First-principles data

| formula | case | method | mass-weighted displacement ΔQ between the charge states (-1/-2) [amu^½ Å] | largest displacement of an atom between the charge states (-1/-2) [Å] |
|---|---|---|---|---|
| monoclinic HfO₂ | Tc-for-Hf substitution, spin magnetic moments of 2 and 1 μB in charge states -1 and -2, respectively | DFT (r2SCAN) | 1.74 | 0.12 |